| crystal | space group | system | functional | remark | result |
|---|---|---|---|---|---|
| monoclinic zirconium oxide | P21/c | Os_Zr, charge +3, spin 1/2, about C1 symmetry, nucleus: Zr with 7 O at 2.04 to 2.30 Å, 3.48 Å from the atom with the most spin | PBEsol on HSE06 geometries | hardly checked against measurements for such a metal; the isotropic part is numerically unsure by about 3 MHz; the isotropic part lacks core polarization | ⁹¹Zr isotropic hyperfine coupling constant -12.7 MHz |
| C_O with added H near the a-Al2O3/a-In3GaZn2O8 interface | - | 2.3 angstroms inside the In3GaZn2O8 (amorphous) from interface 1 | HSE06 hybrid DFT | one site in one model; one charge is only metastable; the glass itself may hold the carrier; includes a wider rearrangement of the stack; its depth differs with its charge; this method missed its lab check | Fermi level above the amorphous In3GaZn2O8 VBM at which charge states +1 and 0 have equal formation energy 2.75 eV |
| cubic diamond (carbon) | - | Mg_C–Si_C, charge -1, spin 1/2, about Cs symmetry, nucleus: C with 3 C at 1.45 to 1.53 Å and 1 Mg at 1.83 Å, 2.3 Å from the atom with the most spin | PBEsol on HSE06 geometries | - | carbon-13 contact hyperfine coupling 97.0 MHz; b(¹³C) (where A∥ = a + 2b) 32.4 MHz; Voronoi atomic spin population ρ 0.263 electrons |
| β-Si3N4(0001) surface with 6.0 NH2/nm² and 6.0 NH/nm² | - | reaction N-H* + Co(iPr-amd)2 → N-Co(iPr-amd)* + HiPr-amd (first ligand exchange; iPr-amd = N,N'-diisopropylacetamidinato), surface cell area 1.50 nm² | HSE06-D3(BJ)//r²SCAN+rVV10 | r2SCAN+rVV10 missed its lab check on barriers; a higher saddle may lie on the way; a structure isn't fully relaxed | ΔE‡ measured from the infinitely separated reactants -0.46 eV |